r2SCAN meta-GGA run on amorphous-phase InGaZnO4, Ga atom (bonded to 4 O; 3.71 Å from the defect) at an O vacancy (charge +2; the missing O was bonded to 2 In, 1 Ga and 1 Zn; nearest metals Zn at 2.5 Å, In at 2.5 Å, Ga at 2.7 Å, In at 2.8 Å and Zn at 3.1 Å) (remark: such values missed their lab check; a learned potential made the glass) finished: ⁷¹Ga quadrupole coupling constant (C_Q) = 20.9 MHz, EFG asymmetry parameter η = 0.63